Simulation summary

Formula, Space group, Case, Method, Result
In5AlN4As2, P3m1, "Sn substituting for In (site 1 of 5), 1 in 15", GGA-PBEsol, average DOS within approximately ±0.4 eV of the Fermi level 0.206 states/eV per atom
rhombohedral Ti3Pd2Al2, R-3m, "neutral interstitial carbon atom (C_i), supercell size: 28 atoms", HSE, average DOS within approximately ±0.4 eV of the Fermi level 0.333 states/eV per atom; DOS spin polarization near EF 30.47 %; total spin magnetic moment of the cell 15.27 μB; max. atomic spin moment ms 1.238 μB
Mn5Si3-type Zr5Si3, P63/mcm, "Bi substituting for Zr (8-fold site), 3.33% Bi", r²SCAN, average DOS within approximately ±0.4 eV of the Fermi level 0.525 states/eV per atom
tetragonal Ti8PdNi3, P4/mmm, "neutral palladium-on-titanium antisite (PdTi) (site 2 of 4), supercell size: 48 atoms", r²SCAN, average DOS within approximately ±0.4 eV of the Fermi level 0.828 states/eV per atom; DOS spin polarization near EF 0.44 %; total spin magnetic moment of the cell 3.413 μB; max. atomic spin moment ms 0.437 μB